Computed values

Q: What does DFT-r2SCAN give for ZrNi2Pt (space group P4/mmm)?
A: The ε2^inter(0.5 eV) is 4.6, the ε2^inter(0.75 eV) is 8.5, the ε2^inter(1 eV) is 17, the ε2^inter(1.25 eV) is 28, the ε2^inter(1.5 eV) is 44 and the ε2^inter(2 eV) is 45.

Task: estimate the r2SCAN+U result for KFeTc2O8 (space group #12).
Answer: ε2^inter(0.5 eV) 11, ε2^inter(0.75 eV) 0.66, ε2^inter(1 eV) 1.2, ε2^inter(1.25 eV) 4.3, ε2^inter(1.5 eV) 1.3 and ε2^inter(2 eV) 0.45

Task: estimate the DFT-r2SCAN result for Pt3Cu3Zn2 (space group #47).
Answer: ε2^inter(0.5 eV) 44, ε2^inter(0.75 eV) 31, ε2^inter(1 eV) 32, ε2^inter(1.25 eV) 31, ε2^inter(1.5 eV) 24 and ε2^inter(2 eV) 17

Task: estimate the DFT-r2SCAN result for Mg2ZrIn4 (space group I4/mmm).
Answer: ε2^inter(0.5 eV) 16, ε2^inter(0.75 eV) 13, ε2^inter(1 eV) 21, ε2^inter(1.25 eV) 29, ε2^inter(1.5 eV) 31 and ε2^inter(2 eV) 31